Task: estimate the r2SCAN+rVV10//rev-vdW-DF2 result for cyclopentadienyl transfer from adsorbed Al(N(CH3)2)(Cp) to the Al/Co-terminated CoAl(110) surface to leave adsorbed Al(N(CH3)2) (remark: this method puts whole depositions too far uphill; the slab's lower magnetic state isn't used).
Answer: reaction energy (each species adsorbed separately) 0.12 eV